crystal, symmetry, functional, remark, highest-frequency Γ mode without LO–TO splitting [1/cm]
InGaS3, R32, PET-MAD-S 1.6 (machine-learned potential), without LO-TO splitting, 361
BiSbSeTe₂, #160, PBE+D3, without LO-TO splitting, 170